First-principles data

adlayer of tmeda on Si-terminated NiSi2(111), 1.54 nm² cell, tmeda: tetramethylethylenediamine by r²SCAN+rVV10//rev-vdW-DF2 (remark: not checked against measurements; lies above a mixture of thinner and denser layers in rev-vdW-DF2) => average adsorption energy per adsorbate at a coverage of 2.0 nm⁻² (negative if bound) -1.31 eV
an adlayer of NH3 on Mo(321), 1.11 nm² cell by r²SCAN+rVV10//rev-vdW-DF2 => average adsorption energy per adsorbate at a coverage of 0.9 nm⁻² (negative if bound) -1.30 eV, average adsorption energy per adsorbate at a coverage of 3.6 nm⁻² (negative if bound) -1.09 eV, average adsorption energy per adsorbate at a coverage of 5.4 nm⁻² (negative if bound) -0.97 eV, average adsorption energy per adsorbate at a coverage of 7.2 nm⁻² (negative if bound) -0.83 eV
an adlayer of N(CH3)3 on Al-terminated RuAl(100), 1.07 nm² cell by rev-vdW-DF2 (remark: not checked against measurements) => average adsorption energy per adsorbate at a coverage of 0.9 nm⁻² (negative if bound) -0.99 eV, average adsorption energy per adsorbate at a coverage of 1.9 nm⁻² (negative if bound) -0.94 eV, average adsorption energy per adsorbate at a coverage of 2.8 nm⁻² (negative if bound) -0.90 eV
adlayer of CH3 on the Al-terminated (110) surface of Al3Ta, slab cell with a surface area of 1.4 nm² by r²SCAN+rVV10//rev-vdW-DF2 (remark: not checked against measurements; the surface itself rearranges; at best metastable in rev-vdW-DF2) => average adsorption energy per adsorbate at a coverage of 10.0 nm⁻² (negative if bound) -1.52 eV
NO overlayer on NiAl(110) with both Al and Ni exposed, slab cell with a surface area of 0.94 nm² by RPBE//rev-vdW-DF2 (remark: not checked against measurements) => average adsorption energy per adsorbate at a coverage of 17.0 nm⁻² (negative if bound) -0.31 eV
layer of surface-bound PF3 on (010)-oriented NiSi with nickel–silicon termination (unit cell with b < a < c), slab cell with a surface area of 1.16 nm² by r²SCAN+rVV10//rev-vdW-DF2 (remark: not checked against measurements; the surface itself rearranges; at best metastable in rev-vdW-DF2; a forced packing, past saturation) => average adsorption energy per adsorbate at a coverage of 6.9 nm⁻² (negative if bound) -0.73 eV
an adlayer of NH3 on Si-terminated Mo5Si3(110), 1.01 nm² cell by r²SCAN+rVV10//rev-vdW-DF2 (remark: not checked against measurements) => average adsorption energy per adsorbate at a coverage of 1.0 nm⁻² (negative if bound) -1.01 eV, average adsorption energy per adsorbate at a coverage of 2.0 nm⁻² (negative if bound) -0.95 eV, average adsorption energy per adsorbate at a coverage of 3.0 nm⁻² (negative if bound) -0.89 eV, average adsorption energy per adsorbate at a coverage of 4.0 nm⁻² (negative if bound) -0.68 eV, average adsorption energy per adsorbate at a coverage of 5.0 nm⁻² (negative if bound) -0.51 eV
an adlayer of CO on Si-terminated C49-TiSi2(021) (axes a < c < b), 1.36 nm² cell by optB88-vdW//rev-vdW-DF2 (remark: not checked against measurements) => average adsorption energy per adsorbate at a coverage of 11.1 nm⁻² (negative if bound) -0.84 eV, average adsorption energy per adsorbate at a coverage of 11.8 nm⁻² (negative if bound) -0.77 eV
cod/Pt(111), 1.69 nm² cell, cod: 1,5-cyclooctadiene by r²SCAN+rVV10//rev-vdW-DF2 (remark: not checked against measurements; lies above a mixture of thinner and denser layers in rev-vdW-DF2) => average adsorption energy per adsorbate at a coverage of 2.4 nm⁻² (negative if bound) -2.29 eV
an adlayer of CH3 on Si-terminated CoSi2(111), 1.12 nm² cell by RPBE//rev-vdW-DF2 (remark: not checked against measurements; lies above a mixture of thinner and denser layers in rev-vdW-DF2) => average adsorption energy per adsorbate at a coverage of 3.6 nm⁻² (negative if bound) -1.89 eV
adlayer of NO on the Al-terminated (110) surface of Al3Ti, slab cell with a surface area of 1.4 nm² by r²SCAN+rVV10//rev-vdW-DF2 (remark: not checked against measurements; the surface itself rearranges) => average adsorption energy per adsorbate at a coverage of 4.3 nm⁻² (negative if bound) -2.89 eV
an adlayer of NH3 on Sc/Si-terminated ScSi(010) (axes c < a < b), 1.16 nm² cell by RPBE//rev-vdW-DF2 (remark: not checked against measurements; the program warned about an electronic state) => average adsorption energy per adsorbate at a coverage of 5.2 nm⁻² (negative if bound) -0.58 eV, average adsorption energy per adsorbate at a coverage of 6.9 nm⁻² (negative if bound) -0.51 eV, average adsorption energy per adsorbate at a coverage of 7.7 nm⁻² (negative if bound) -0.37 eV
CH3/t-MoSi2(112), Si-terminated surface, slab cell with a surface area of 1.24 nm² by rev-vdW-DF2 (remark: not checked against measurements) => average adsorption energy per adsorbate at a coverage of 0.8 nm⁻² (negative if bound) -2.84 eV, average adsorption energy per adsorbate at a coverage of 3.2 nm⁻² (negative if bound) -2.75 eV, average adsorption energy per adsorbate at a coverage of 4.8 nm⁻² (negative if bound) -2.68 eV
CH3 overlayer on Ti5Si3(0001) with both Si and Ti exposed, slab cell with a surface area of 1.44 nm² by r²SCAN+rVV10//rev-vdW-DF2 (remark: not checked against measurements; run without spin, with rev-vdW-DF2's change with spin added; the program warned about an electronic state) => average adsorption energy per adsorbate at a coverage of 0.7 nm⁻² (negative if bound) -3.15 eV, average adsorption energy per adsorbate at a coverage of 5.6 nm⁻² (negative if bound) -2.15 eV, average adsorption energy per adsorbate at a coverage of 6.9 nm⁻² (negative if bound) -2.02 eV, average adsorption energy per adsorbate at a coverage of 8.3 nm⁻² (negative if bound) -1.89 eV
surface-bound NO on the (211) facet of rhodium, slab cell with a surface area of 1.07 nm² by r²SCAN+rVV10//rev-vdW-DF2 (remark: the slab's lower magnetic state isn't used) => average adsorption energy per adsorbate at a coverage of 13.1 nm⁻² (negative if bound) -2.34 eV, average adsorption energy per adsorbate at a coverage of 14.1 nm⁻² (negative if bound) -2.22 eV, average adsorption energy per adsorbate at a coverage of 16.9 nm⁻² (negative if bound) -1.84 eV
an adlayer of CO on N-terminated ε-TaN(10-11), 1.12 nm² cell by r²SCAN+rVV10//rev-vdW-DF2 (remark: not checked against measurements; at best metastable in rev-vdW-DF2; lies above a mixture of thinner and denser layers in rev-vdW-DF2) => average adsorption energy per adsorbate at a coverage of 11.6 nm⁻² (negative if bound) -1.13 eV, average adsorption energy per adsorbate at a coverage of 12.5 nm⁻² (negative if bound) -1.04 eV